First-principles data

Task: estimate the DFT-LDA result for rock-salt scandium nitride (001) (15.8 Å film).
Answer: surface energy 1.50 J/m2

Task: estimate the r2SCAN+D3(BJ) result for ZrSn$_2$PtSe$_8$ in P2/m.
Answer: formation energy from the elements -0.67 eV/atom

Q: What does PBE0+D3(BJ) give for ordered YSc$_{0.5}$In$_{0.5}$N$_2$ (100) in I$\bar{4}$m2 (4.8 Å film)?
A: The E$_{vac}$ − E$_{VBM}$ is 4.30 eV.

Task: estimate the DFT-LDA result for ordered YInGa$_{1.5}$Al$_{0.5}$N$_4$ in Pm.
Answer: energy relative to the composition-weighted average of In$_4$Ga$_3$AlN$_8$ and Y$_4$Ga$_3$AlN$_8$ in their Pm forms 16.48 meV atom⁻¹

Q: What does DFT-LDA give for a neutral tantalum antisite on the tin site in A15 Ta$_3$Sn (32-atom cell) (remark: doubtful: the average over energy may be far from the value at the Fermi level itself, and can even change the other way)?
A: The electronic density of states near the Fermi level (within about 0.4 eV) is 0.869 states/eV per atom.

Q: What does r2SCAN meta-GGA give for HfNbCN (11$\bar{2}$0) in R3m (7.9 Å film) (remark: doubtful: it includes the strain energy of another functional's geometry)?
A: The surface energy is 3.13 J/m2.

Task: estimate the MACE-MPA-0+D3(BJ) (machine-learned potential) result for NbOBrI in C2.
Answer: bulk modulus 32 GPa

Task: estimate the RPBE result for sulfur at the fluorine position in rutile-type manganese(II) fluoride (1 in 16) (remark: doubtful).
Answer: cell spin magnetic moment 0.333 μ_B and maximum site-projected spin moment 4.620 μ_B

Task: estimate the DFT (PBEsol) result for Mg6CoNi2 in P2.
Answer: electronic density of states near the Fermi level (within about 0.4 eV) 0.650 states/eV per atom, near-E$_F$ spin polarization -24.56 %, maximum site-projected spin moment 0.848 μ_B and energy relative to the composition-weighted average of Mg$_2$Ni and Mg$_2$Co in their P6222 forms 16.29 meV atom⁻¹

Task: estimate the DFT-LDA result for MgSc$_2$Ga$_2$ (100) in P4/mbm (7.2 Å film) (remark: doubtful: it includes the strain energy of another functional's geometry).
Answer: surface energy 1.63 J/m2

Q: What does RPBE give for ordered Sn$_{0.5}$Ge$_{0.5}$Se$_{0.5}$Te$_{0.5}$ in Amm2 (remark: doubtful: it includes the strain energy of another functional's geometry)?
A: The formation energy from the elements is -0.16 eV/atom.

Task: estimate the DFT (PBEsol) result for CrB-type calcium monosilicide (001) (15.6 Å film).
Answer: electronic density of states near the Fermi level (within about 0.2 eV) 0.276 states/eV per atom